{"formula": "amorphous In-Ga-Zn oxide (In:Ga:Zn = 1:1:2)", "case": "O atom (bonded to 1 Ga and 2 Zn; 3.82 Å from the defect) at an O vacancy (charge +2; the missing O was bonded to 4 Zn; nearest metals Zn at 2.2 Å, Zn at 2.5 Å, Zn at 2.6 Å, Ga at 3.3 Å and Ga at 3.6 Å)", "xc": "r2SCAN meta-GGA", "remark": "such values missed their lab check; a learned potential made the glass", "oxygen-17 quadrupolar coupling C_Q [MHz]": 3.53, "asymmetry ηQ of the quadrupole coupling tensor": 0.86}
{"formula": "non-crystalline In-Zn oxide of metal composition In:Zn = 2:1", "case": "O atom (bonded to 3 In; 3.07 Å from the defect) at an O vacancy holding one H (charge -1; as H on metal; the missing O was bonded to 3 In; nearest metals In at 1.8 Å, In at 2.1 Å, In at 2.7 Å, In at 3.5 Å and In at 3.6 Å)", "xc": "r2SCAN meta-GGA", "remark": "such values missed their lab check; a learned potential made the glass; it may ionize in a larger cell; metals trap two of the electrons, and in HSE06 such forms are almost never as stable as charge +1", "oxygen-17 quadrupolar coupling C_Q [MHz]": 5.26, "asymmetry ηQ of the quadrupole coupling tensor": 0.51}